monoclinic TiNbGe2Si2 in C2, under uniaxial strain of -0.5% in the [100] direction by DFT-PBE -> calculated band gap Eg 0.00 eV
monoclinic CuCrO2 in C2/m by DFT-PBE -> average distance from the Cu site to its 6 nearest neighbors 2.588 Å